Computed values

According to WC, monoclinic CdAgCuSiTe₄ (space group C2) (remark: doubtful: it includes the strain energy of another functional's geometry) has an energy of mixing ΔE_mix (reference states: Cu₂CdSiTe₄ and Ag₂CdSiTe₄, both in space group I4̄2m) of -0.453 meV atom⁻¹.